DFT results

Crystal; Space group; Case; Method; Remark; Result
copper magnesium chromium selenide (Cu3MgCr8Se16); R3m; -; r2SCAN; -; "second-order elastic constant C11 114 GPa; second-order elastic constant C12 59.7 GPa; second-order elastic constant C13 57.8 GPa; second-order elastic constant C33 117 GPa; second-order elastic constant C44 26.0 GPa; second-order elastic constant C14 -1.7 GPa"
GdPSe2S2; P-1; -; r2SCAN+rVV10; -; calculated Eg 1.6 eV
La2Ir4AuAs3; P-4m2; 193Ir Mössbauer spectrum; r2SCAN; -; average isomer shift relative to Ir metal -0.55 mm/s
TaRuBe intermetallic; P-62m; -; r2SCAN; -; "partial DOS of Ta 5d states at EF per eV and Ta atom 0.26; partial DOS of Ru 4d states at EF per eV and Ru atom 0.17"
PrRu4P12; Im-3; -; r2SCAN; -; "450 nm reflectance 43 %; 550 nm reflectance 43 %; 633 nm reflectance 45 %; 650 nm reflectance 45 %"
Sc6MgTe2; P-62m; -; r2SCAN; -; "ε″ (interband, 3 eV) 8.5; ε″ (interband, 5 eV) 9.7"
lanthanum silver tungsten oxide (LaAgW2O8); P-1; -; r2SCAN; -; "B/G ratio 2.20; longitudinal speed of sound 4.15 km s⁻¹; shear-wave speed cs 2.21 km s⁻¹; Debye velocity 2.47 km s⁻¹; Debye temperature θD 306 K; minimal lattice thermal conductivity (k_min) 0.83 W m⁻¹ K⁻¹"
Cr3Ga4 intermetallic; C2/m; -; HSE06; -; calculated Eg 0.0 eV
YZnGa intermetallic; P-6m2; -; r2SCAN; -; "Ga 4p PDOS per atom integrated over occupied states 2.9; centroid of the occupied Ga 4p PDOS (EF = 0) -2.32 eV"
Rh2Ir7Pt intermetallic; P-1; -; r2SCAN; -; DOS at the Fermi level 1.03 per eV per atom
MgZr6Sb2; P-62m; -; r2SCAN; -; "average Bader charge of Zr 0.46 e; average Bader charge of Sb -1.85 e"
La6SnAs2Te3; C2/m; -; r2SCAN+rVV10; -; "plasma energy 3.16 eV; Fermi-surface rms average of vF 5.76 ×10⁵ m/s; bulk resistivity × electron mean free path 29.3 ×10⁻¹⁶ Ω m²; smallest principal plasma frequency 2.93 eV; max. plasma freq. 3.28 eV; product of resistivity and electron mean free path along the most favourable axis 27.0 ×10⁻¹⁶ Ω m²"
silver neptunium titanium sulfide (AgNpTiS4); Imma; -; r2SCAN; -; DOS at the Fermi level (SOC included) 0.26 per eV per atom
Ce2N2Te; I4/mmm; -; r2SCAN + SOC; -; "energy separation of the spin-split valence bands 0.00 meV; α (VB spin splitting) 0.00 eV Å; spin splitting of the conduction band 0.00 meV; linear spin-splitting coefficient of the conduction band 0.00 eV Å"
rubidium indium uranium bromide (RbIn2UBr6); R3; -; r2SCAN+U; -; magnetization M 0.3 μB per atom
potassium calcium iodide (K6CaI8); Fm-3m; -; r2SCAN+rVV10; -; "formation energy relative to the convex hull 10 meV per atom; E_coh per atom 3.01 eV per atom; mass per unit volume 3.18 g cm⁻³; formation energy E_f calculated with spin–orbit coupling (SOC) -1.703 eV per atom"
copper rhodium fluoride (CuRhF5); C2/c; -; r2SCAN+U+rVV10; -; "mean Bader atomic volume of copper 10.3 Å^3; mean Bader atomic volume of rhodium 12.1 Å^3; mean Bader atomic volume of fluorine 12.8 Å^3"
Co2PdPt8; C2/m; -; r2SCAN; -; "partial DOS of Co 3d states at EF per eV and Co atom 1.01; partial DOS of Pd 4d states at EF per eV and Pd atom 0.87; partial DOS of Pt 5d states at EF per eV and Pt atom 0.82"
yttrium scandium sulfide (YSc4S6); Cmcm; -; r2SCAN; -; "second-order elastic constant C11 187 GPa; second-order elastic constant C12 63.9 GPa; second-order elastic constant C13 45.0 GPa; second-order elastic constant C22 147 GPa; second-order elastic constant C23 54.8 GPa; second-order elastic constant C33 147 GPa"
BaCu2P2Se6; P-1; -; r2SCAN+rVV10; -; "second-order elastic constant C45 -1.7 GPa; second-order elastic constant C46 0.0 GPa; second-order elastic constant C56 3.2 GPa"
platinum gold germanide (Pt2AuGe4); C2/m; -; r2SCAN; -; "average Bader charge of Pt -0.92 e; average Bader charge of Au -0.40 e; average Bader charge of Ge 0.56 e"
thorium titanium oxide (ThTi2O6); C2/c; -; r2SCAN; -; VB1–VB2 splitting 0.01 eV
Ca2Ir2Sb; C2/c; 121Sb Mössbauer spectrum; r2SCAN; -; "δ(Sb) relative to InSb 1.91 mm/s; Sb Mössbauer quadrupole coupling constant e²qQ -3.63 mm/s; zz component of the Sb electric-field-gradient tensor in its principal axis system 8.27 ×10²¹ V/m²; ηQ(Sb) 0.76"
Ti2IrPdGa2; P-6m2; -; r2SCAN; metallic, and in good metals electrons carry most of the heat; "B/G ratio 3.28; longitudinal speed of sound 4.74 km s⁻¹; shear-wave speed cs 2.21 km s⁻¹; Debye velocity 2.48 km s⁻¹; Debye temperature θD 300 K; minimal lattice thermal conductivity (k_min) 0.84 W m⁻¹ K⁻¹"